Crystal  Symmetry  Case  Theory  Remark  Result
ordered Sn<sub>0.5</sub>Ge<sub>0.5</sub>HfO<sub>3</sub>  -  two-dimensional crystal  DFT-r2SCAN  -  m<sub>h</sub>* (harmonic average over directions) 1.487 mₑ
ordered SrHf<sub>0.5</sub>Ti<sub>0.5</sub>O<sub>3</sub>  I4/m  (001) in-plane biaxial strain of -1.5%  DFT-PBE  doubtful  m<sub>h</sub>* (harmonic average over directions) 1.950 mₑ
ordered GeS<sub>0.5</sub>Se<sub>0.5</sub>  P1  -  DFT (LDA)  -  m<sub>h</sub>* (harmonic average over directions) 0.389 mₑ; frequency of the highest optical mode at Γ in the computed cell 292.8 cm-1; ΔE relative to the Pm configuration 0.070 meV atom⁻¹
MoCrO6  Amm2  -1.5% biaxial strain in the (001) plane  DFT-r2SCAN  -  m<sub>h</sub>* (harmonic average over directions) 1.538 mₑ; strain energy 3.567 meV atom⁻¹; average of the two in-plane principal stresses (tension taken as positive) -2.534 GPa
ScGaAl2N4  Pm  -0.8% biaxial strain in the (001) plane  mBJ  doubtful  m<sub>h</sub>* (harmonic average over directions) 1.657 mₑ
Mg2TiSiO6  R3  -  r2SCAN+rVV10  -  m<sub>h</sub>* (harmonic average over directions) 1.606 mₑ
Zr<sub>2</sub>HfGeO<sub>8</sub>  P-4m2  -  DFT-r2SCAN  -  m<sub>h</sub>* (harmonic average over directions) 1.376 mₑ
gamma-P3N5  Imm2  -1.2% biaxial strain in the (001) plane  PBE+D3(BJ)  -  m<sub>h</sub>* (harmonic average over directions) 0.972 mₑ
TiSiO4  F-43m  -  DFT (LDA)  doubtful  m<sub>h</sub>* (harmonic average over directions) 1.500 mₑ
Al<sub>3</sub>YLa<sub>2</sub>O<sub>9</sub>  Cmmm  (001) in-plane biaxial strain of +2.4%  optB88-vdW  -  m<sub>h</sub>* (harmonic average over directions) 0.879 mₑ
ordered MoS<sub>0.5</sub>Te<sub>1.5</sub>  Imm2  (010) in-plane biaxial strain of +0.5%  r2SCAN+rVV10  -  m<sub>h</sub>* (harmonic average over directions) 1.347 mₑ; strain energy 0.566 meV atom⁻¹; average of the two in-plane principal stresses (tension taken as positive) 0.865 GPa
ordered Si<sub>2.5</sub>Ge<sub>0.5</sub>N<sub>4</sub>  Pm  (001) in-plane biaxial strain of -0.75%  DFT-PBE  -  m<sub>h</sub>* (harmonic average over directions) 1.118 mₑ; strain energy 1.781 meV atom⁻¹; average of the two in-plane principal stresses (tension taken as positive) -3.330 GPa
beta-salt of tartar  -  ε = +1.5% along [010], all other strain components zero  DFT-r2SCAN  doubtful  m<sub>h</sub>* (harmonic average over directions) 4.824 mₑ
ordered ScGa<sub>0.5</sub>Al<sub>0.5</sub>S<sub>3</sub>  R3  -  DFT-PBEsol  -  m<sub>h</sub>* (harmonic average over directions) 0.399 mₑ; Voigt–Reuss–Hill shear modulus 27.11 GPa; modulus of elasticity (Hill average) 73.63 GPa; second-order elastic constant C<sub>11</sub> 135.3 GPa; second-order elastic constant C<sub>12</sub> 77.75 GPa
SrC<sub>2</sub>N<sub>2</sub>S<sub>2</sub>  C2/c  -  GLLB-SC  doubtful  m<sub>h</sub>* (harmonic average over directions) 1.722 mₑ
TiTlCsBr<sub>6</sub>  P3m1  -  DFT-PBEsol  -  m<sub>h</sub>* (harmonic average over directions) 1.270 mₑ; Voigt–Reuss–Hill shear modulus 3.39 GPa; modulus of elasticity (Hill average) 9.12 GPa; second-order elastic constant C<sub>11</sub> 25.92 GPa; second-order elastic constant C<sub>12</sub> 12.01 GPa